DFT results

crystal  space group  functional  mass density [g cm⁻³]  nearest-neighbor distance averaged over all atoms [angstrom]  length of lattice vector a [angstrom]  unit-cell parameter b [angstrom]  lattice constant c [angstrom]  mean separation ⟨d⟩ between nickel and its 8 closest neighbors [angstrom]
NiPd5Sn8  P1  r2SCAN  9.073  2.692  6.684  6.883  6.887  2.724